First-principles data

At the PBEsol level, HfOs (Pm-3m) (r2SCAN structure) shows a ballistic conductance per area (across the (001) plane) of 0.311 ×10¹⁵ S/m², a ballistic conductance per area (across the (110) plane) of 0.320 ×10¹⁵ S/m² and a ballistic conductance per area (across the (111) plane) of 0.324 ×10¹⁵ S/m².